{"compound": "Si3CO8", "space_group": "P1, No. 1", "method": "r²SCAN", "average electron effective mass [m_e]": 0.59}
{"compound": "Cs2RbPF6", "space_group": "Fm-3m", "method": "LDA", "average electron effective mass [m_e]": 1.02}
{"compound": "NaIrTe2", "space_group": "P-3m1, No. 164", "method": "rSCAN", "average electron effective mass [m_e]": 0.26}
{"compound": "PbSi5C6", "space_group": "Pmm2, No. 25", "method": "TASK", "average electron effective mass [m_e]": 0.37}
{"compound": "InGa2Al2N5", "space_group": "R3m, No. 160", "method": "PBEsol", "average electron effective mass [m_e]": 0.18}
{"compound": "PbSc2HfO6", "space_group": "R3, No. 146", "method": "PBEsol", "average electron effective mass [m_e]": 1.06}
{"compound": "Lu4SiGe3O14", "space_group": "R-3m, No. 166", "method": "r²SCAN", "average electron effective mass [m_e]": 0.36}
{"compound": "ScSbSe3", "space_group": "P2_1/m, No. 11", "method": "PBEsol", "average electron effective mass [m_e]": 0.58}
{"compound": "Rb4Au2HCl", "space_group": "P2/m, No. 10", "method": "r²SCAN", "average electron effective mass [m_e]": 0.54}
{"compound": "InAl3PSb3", "space_group": "R3m", "method": "rSCAN", "average electron effective mass [m_e]": 0.18}
{"compound": "Ca3VO4", "space_group": "P2/c", "method": "r²SCAN", "average electron effective mass [m_e]": 1.07}
{"compound": "Al4SeS3Cl4", "space_group": "P3m1", "method": "r2SCAN+D3(BJ)", "average electron effective mass [m_e]": 0.48}
{"compound": "Cd2Pb2SeTe3", "space_group": "R3m, No. 160", "method": "LDA", "average electron effective mass [m_e]": 0.52}
{"compound": "In3AlGa3SbAs6", "space_group": "Cm, No. 8", "method": "HSE06", "average electron effective mass [m_e]": 0.05}
{"compound": "LaTiBiO6", "space_group": "P312", "method": "r2SCAN+rVV10", "average electron effective mass [m_e]": 0.63}
{"compound": "CsNbCl6 (cesium hexachloroniobate(V))", "space_group": "R-3m, No. 166", "method": "r²SCAN", "average electron effective mass [m_e]": 1.23}
{"compound": "BeZnSi2As4", "space_group": "I-4", "method": "r2SCAN+SOC", "remark": "doubtful", "average electron effective mass [m_e]": 0.31}
{"compound": "MgHg2SeTe2", "space_group": "P3m1, No. 156", "method": "HSE06", "average electron effective mass [m_e]": 0.04}
{"compound": "CsLi2Sb", "space_group": "Pmmn, No. 59", "method": "r2SCAN+D3(BJ)", "average electron effective mass [m_e]": 0.29}
{"compound": "LaAuOS", "space_group": "Cmme, No. 67", "method": "LDA", "average electron effective mass [m_e]": 0.28}
{"compound": "BaSr3Mg2Sb2As2", "space_group": "Cm, No. 8", "method": "vdW-DF", "average electron effective mass [m_e]": 0.15}
{"compound": "Sc2O2Se", "space_group": "P-3m1, No. 164", "method": "r²SCAN", "average electron effective mass [m_e]": 0.77}
{"compound": "InGaB2As4", "space_group": "Amm2", "method": "HSE06", "average electron effective mass [m_e]": 0.23}
{"compound": "SbInO3", "space_group": "Pna2_1, No. 33", "method": "AM05", "average electron effective mass [m_e]": 1.47}